Calculated properties

## zinc-blende InP (space group F-43m), O on P's site next to interstitial H, charge +1, spin 1/2, about C3v symmetry, nucleus: P with 4 In at 2.55 to 2.56 Å, 8.11 Å from the atom with the most spin, mean of 3 alike
DFT-HSE06 results
remark: this charge is never the stable one; the isotropic part lacks core polarization
smallest-magnitude principal value of the ³¹P hyperfine tensor: 24.5 MHz
³¹P hyperfine parameter A_yy (principal value of intermediate magnitude): 24.9 MHz
largest-magnitude eigenvalue of A(³¹P): 38.3 MHz

## hafnium orthosilicate (HfSiO4) (space group I4_1/amd), (P(Si)–Ti(Hf)) defect complex, charge -1, spin 1, about Cs symmetry, nucleus: P with 4 O at 1.51 to 1.56 Å, part of the defect, 3.17 Å from the atom with the most spin
DFT-HSE06 results
remark: the isotropic part lacks core polarization
smallest-magnitude principal value of the ³¹P hyperfine tensor: 0.65 MHz
³¹P hyperfine parameter A_yy (principal value of intermediate magnitude): 2.21 MHz
largest-magnitude eigenvalue of A(³¹P): 4.25 MHz